Computed values

When the Y-Zr pair (Y_La–Zr_La) in A-La₂O₃ (charge 0, spin 1/2, about Cs symmetry, nucleus: La with 7 O at 2.38 to 2.68 Å, 4.0 Å from the atom with the most spin, mean of 2 alike) is calculated with DD-PBE0 on HSE06 geometries (remark: this charge is never the stable one; the isotropic part lacks core polarization), the ¹³⁹La Fermi contact hyperfine coupling is 16.6 MHz and the ¹³⁹La dipolar hyperfine term A_dip (A∥ = A_iso + 2A_dip) is 0.44 MHz.